- Cs2LiNbS4 (cesium lithium niobium sulfide) [P-1, #2], neutral Li-site vacancy, Li-rich growth conditions: r2SCAN+rVV10 defect formation energy without geometry optimisation 3.83 eV, net magnetic moment change Δμ 0.9 μB